formula & symmetry & functional & absolute ratio of negative- to positive-Grüneisen mode contributions to thermal expansion at 300 K, calculated with r²SCAN [%] & mean linear thermal expansion coefficient at 300 K within the full quasi-harmonic approximation (r2SCAN) [10⁻⁶/K] & thermoelastic relaxation strength at 300 K (r2SCAN) [parts per thousand] \\
\hline
Zn3Cr3O8 & R-3m & r2SCAN & 0.00 & 6.9 & 7.37 \\